1. amorphous In-Ga-Zn oxide (In:Ga:Zn = 1:3:6), metal with a share of the trapped electrons at interstitial H (charge -1; with two electrons trapped on metals): r²SCAN (remark: such values missed their lab check, which had only other elements; a learned potential made the glass; some sites may ionize in a larger cell; most sites include a lasting rearrangement of the glass; most sites are probably less stable than at charge +1) absolute value of C_Q(¹¹⁵In), averaged over 17 In-occupied sites 299 MHz, minimum magnitude of the ¹¹⁵In quadrupolar coupling constant C_Q over 17 In sites 82 MHz, maximum magnitude of the ¹¹⁵In quadrupolar coupling constant C_Q over 17 In sites 437 MHz, variability (1 SD) in the magnitude of the ¹¹⁵In QCC (C_Q) across 17 In-occupied sites 95 MHz, ¹¹⁵In C_Q magnitude (mean of the 6 sites with 3 O neighbors) 353 MHz, ¹¹⁵In C_Q magnitude (mean of the 10 sites with 4 O neighbors) 288 MHz
2. amorphous InGaZnO4, metal with a share of the trapped electrons at interstitial H (charge -1; with two electrons trapped on metals): r²SCAN (remark: such values missed their lab check, which had only other elements; a learned potential made the glass; some sites may ionize in a larger cell; some sites aren't minima in HSE06; most sites include a lasting rearrangement of the glass; most sites are probably less stable than at charge +1) absolute value of C_Q(¹¹⁵In), averaged over 68 In-occupied sites 269 MHz, minimum magnitude of the ¹¹⁵In quadrupolar coupling constant C_Q over 68 In sites 126 MHz, maximum magnitude of the ¹¹⁵In quadrupolar coupling constant C_Q over 68 In sites 476 MHz, variability (1 SD) in the magnitude of the ¹¹⁵In QCC (C_Q) across 68 In-occupied sites 84 MHz, ¹¹⁵In C_Q magnitude (mean of the 19 sites with 3 O neighbors) 308 MHz